## MgCd2S3 (space group Pmn21), (100) surface, 4.1 Å film
r2SCAN results
ionization potential: 6.5 eV

## trigonal In2SeS (space group P3m1), Cd(In) (site 3 of 4), 1 in 16
PBE+D3(BJ) results
lattice constant a: 3.978 Å
lattice constant c: 16.03 Å
mean distance from the doped site to its 4 nearest neighbours: 2.669 Å
change in volume per atom: -0.907 %